DFT results

compound  symmetry  system  functional  remark  result  experiment
Ta2O5  Pmmn  -2% biaxial strain in the (001) plane  HSE03  -  theoretical electronic band gap 4.0 eV  unstrained Ta2O5 (phase not stated): band gap 3.9 eV
Nb2Pd  Fmmm  +1% biaxial strain in the (100) plane  HSE06  -  mean atomic volume 17 Å³/atom  -
Cd2HgS3  Imm2, #44  -  HSE06@PBE  -  theoretical lowest direct band-gap energy E_dir 1.445 eV  -
CaPt2Sn  P4/mmm  -  r2SCAN  -  heat of formation -0.7 eV per atom  -
cristobalite-type PNO  I2_12_12_1, #24  -  LDA  without LO-TO splitting  top zone-centre optical mode 1274 cm^-1  -
HfAl2  Cmmm  -  HSE06  -  lowest zone-centre optic mode frequency (negative when imaginary) 131.7 cm^-1  -
K2NaPO4  I-4, #82  -  PBEsol  -  D_calc 2.630 g/cm³; mean nearest-neighbour (NN) spacing 1.948 Å; lattice parameter a 5.923 Å; cell length c 7.063 Å; mean distance between the phosphorus site and the 4 closest atoms 1.560 Å  -
Cd2AgZn  P4mm, #99  -  HSE06  doubtful: it includes the strain energy of another functional's geometry  heat of formation 0.0 eV per atom  -
MnCo2Al3  P4/mmm  -  PBEsol  without LO-TO splitting  top zone-centre optical mode 412 cm^-1  -
InGa3P3As  R3m, #160  -  PBEsol  -  mean atomic volume 22 Å³/atom  -
Ag3PO4  P-3m1, #164  +0.5% [11-20] uniaxial strain  PET-OMAD-S (machine-learned potential)  -  strain energy 0.070 meV/atom; stress along the uniaxial loading direction (positive for tension) 0.329 GPa  -
Ag2HgSnS2TeSe  P1, #1  -  r2SCAN+D3(BJ)  -  mean atomic volume 27 Å³/atom  -
SrMg2As2  I4/mmm, #139  -  HSE06  -  D_calc 3.906 g/cm³; mean nearest-neighbour (NN) spacing 2.824 Å; lattice parameter a 4.245 Å; cell length c 13.49 Å; mean distance between the arsenic site and the 4 closest atoms 2.658 Å  -
Ti6O  P-31m, #162  +2.4% [0001] uniaxial strain  r2SCAN  -  D(E) averaged from about 0.2 eV below to about 0.2 eV above EF 0.739 states/eV per atom; strain energy 6.858 meV/atom; stress along the uniaxial loading direction (positive for tension) 5.729 GPa  -
LaY3Co4  Imm2, #44  -  PBEsol  -  mean atomic volume 20 Å³/atom  -
InGa3As4  I-42m  at 1.5 GPa  MS2  -  theoretical lowest direct band-gap energy E_dir 0.637 eV  In0.25Ga0.75As (alloy, F-43m): band gap 1.18 eV (film, strained on GaAs, optical measurement)
Fe3Co4Ge2  P-3m1  -  HISS  -  total magnetic moment per atom 1.8 μ_B/atom  -
V2Mn  I4/mmm  -  mBEEF  -  D(E) averaged from about 0.2 eV below to about 0.2 eV above EF 0.480 states/eV per atom; mean carrier speed at the Fermi energy 5.047 10⁵ m/s  -
LuScAl4S8  C2/m, #12  -  PBEsol  without LO-TO splitting  top zone-centre optical mode 391 cm^-1  -
TaNbRu2  Imma  -  PBEsol  -  polycrystalline longitudinal sound velocity 5.162 km s⁻¹; isotropic aggregate VS 2.128 km s⁻¹; θD^el 287.6 K  -
MgCd3S3Se  Cm, #8  -  vdW-DF-C09  -  electron effective mass 0.14 m0  -
NbAl2C2  R-3m  -  PBEsol  -  elastic stiffness constant C33 308.0 GPa; elastic stiffness constant C44 57.21 GPa; Poisson's ratio (Voigt–Reuss–Hill average) 0.251; polycrystalline longitudinal sound velocity 8.078 km s⁻¹; isotropic aggregate VS 4.657 km s⁻¹; θD^el 677.1 K  -
3R-TaSe2  -  at a pressure of 6 GPa  BEEF-vdW  -  D(E) averaged from about 0.2 eV below to about 0.2 eV above EF 0.788 states/eV per atom; mean carrier speed at the Fermi energy 2.790 10⁵ m/s  -
CaZn2WO6  R3  -  MACE-MPA-0+D3(BJ) (machine-learned potential)  -  bulk modulus K 135 GPa  -